According to HSE06, triclinic Sn2MoF8 (P-1, #2) has a computed VBM–CBM gap of 2.21 eV.
At the HSE06 level, La4N2Te2Se (C2/m) shows a computed VBM–CBM gap of 1.34 eV.
At the HSE06 level, triclinic Rb3HS (P-1, #2) shows a computed VBM–CBM gap of 3.71 eV.
At the r2SCAN level, rhombohedral Ba2Pd6SiAs (R-3m, #166) shows a computed VBM–CBM gap of 0.00 eV.